According to LAK on r2SCAN geometries, an O atom (bonded to 1 In, 2 Ga and 1 Zn; 3.18 Å from the defect) at an O vacancy (charge 0; the missing O was bonded to 1 In and 3 Zn; nearest metals Zn at 1.7 Å, Zn at 1.9 Å, In at 2.0 Å, Zn at 2.5 Å and Ga at 3.5 Å) in amorphous InGaZnO4 (remark: such values missed their lab check; a learned potential made the glass; it may ionize in a larger cell) has a quadrupole coupling C_Q of ¹⁷O of 1.42 MHz.